{"formula": "β-Si3N4", "sg": "P6_3/m, No. 176", "case": "carbon-hafnium pair (C_Si–Hf_Si), defect charge of 0", "xc": "DFT (r2SCAN)", "remark": "such values missed their lab check", "initial-state N 1s core-level binding energy shift relative to the pristine crystal for an atom 0.9 Å from the defect center [eV]": 0.34, "initial-state N 1s core-level binding energy shift relative to the pristine crystal for an atom 1.9 Å from the defect center [eV]": -0.92, "initial-state N 1s core-level binding-energy shift relative to the perfect crystal, averaged over 2 atoms 2.4 Å from the defect center [eV]": 1.46, "initial-state Si 2p core-level binding energy shift relative to the pristine crystal for an atom 2.6 Å from the defect center [eV]": 0.08, "initial-state N 1s core-level binding-energy shift relative to the perfect crystal, averaged over 2 atoms 2.9 Å from the defect center [eV]": -0.77, "initial-state Si 2p core-level binding-energy shift relative to the perfect crystal, averaged over 2 atoms 3.0 Å from the defect center [eV]": 0.60}